With HSE, we obtain for the point defect N_O (site 3 of 4) in titania(B) (x_N = 3.12%) a calculated gap between filled and empty levels of 2.258 eV, a net spin moment of the cell of 1 μB and a largest spin moment on one atom of 0.599 μB.
Calculations on the point defect V_Si⁰ (site 2 of 2) in titanium platinum nickel silicide Ti₂PtNiSi₂ (Pmc2₁, no. 26) (24 atoms/cell) with r²SCAN yield a calculated gap between filled and empty levels of 0.000 eV.
With r²SCAN, we obtain for the point defect Se_O (site 2 of 2) in aluminum monoxycarbide (Al₂CO) (Ima2, no. 46) (1-in-8 replacement) a calculated gap between filled and empty levels of 0.180 eV.
With r²SCAN, we obtain for the point defect V_Si⁰ (site 2 of 5) in SnSi₅Ge₆ (Pm, no. 6) (24 atoms/cell) a calculated gap between filled and empty levels of 0.000 eV.
With PBE+D3(BJ), we obtain for Sc substituting for W (site 1 of 4) in WSeTe (P3m1) (1 in 12) a calculated gap between filled and empty levels of 0.000 eV.
With PBE+D3(BJ), we obtain for the point defect I_Se (site 3 of 4) in Bi₅SbSe₄Te₅ (P3m1, no. 156) (x_I = 25%) a calculated gap between filled and empty levels of 0.000 eV.
With HSE, we obtain for the point defect Sb_Se in a sheet of In₂SeS (x_Sb = 11.1%) (remark: doubtful: the step to a band edge, which was taken from another method's bands, may not hold here) a calculated gap between filled and empty levels of 0.192 eV.
With GGA-PBEsol, we obtain for the point defect Pb_Cu in copper silver gallium selenide CuAgGa₂Se₄ (I4̄, no. 82) (1-in-4 replacement) a calculated gap between filled and empty levels of 0.000 eV.